Computed values

Formula; Space group; System; Functional; Result
Ta3Ru intermetallic; Cmcm; -; DFT (r2SCAN); E_form -0.27 eV/atom
Sr2SnAgN; P4/mmm; -; HSE03; theoretical E_gap 0.00 eV
FeB-type hafnium monosilicide; -; +1.5% biaxial strain in the (100) plane, other dimensions held; DFT (r2SCAN); "average DOS within approximately ±0.2 eV of the Fermi level 0.209 states/eV per atom; E(ε) − E(0) 8.695 meV per atom; avg. in-plane stress (+ = tension) 5.317 GPa"
cubic antiperovskite PbSr3O; -; -1% biaxial strain in the (110) plane; AM05; theoretical E_gap 0.00 eV